We ran HSE06 on r2SCAN+rVV10 geometries on an isolated slab with 4 metal-atom layers built from bulk antipolar Pbca Hf0.5Zr0.5O2 in the (100) orientation (Miller indices referred to a 10.0 × 5.2 × 5.1 Å cell, alternating Hf and Zr planes, clean surface) (remark: not checked against measurements; it may have no barrier to the lower form; only metastable) and found that its surface energy σ (mean of both faces) is 1.8 J/m2, its ΔE_tot w.r.t. the bulk P21/c phase is 815.5 meV per cation and its magnitude of the vacuum-level offset between the two faces is 0.00 eV.